Simulation summary

[r2SCAN+rVV10] perovskite cell of 8 BaZrO3 units with co-substitution of 1 Ba by La and 1 O by N, minimum-energy configuration among those examined, symmetry C2, at zero applied stress (remark: not checked against measurements): largest displacement of O from its ideal site = 0.40 Å, largest displacement of N from its ideal site = 0.37 Å
[r2SCAN+rVV10] (001)-oriented BaTiO3/BaSnO3 perovskite superlattice, (1,1) stacking, σ = 0, SG Amm2 (remark: not checked against measurements): largest displacement of O from its ideal site = 0.07 Å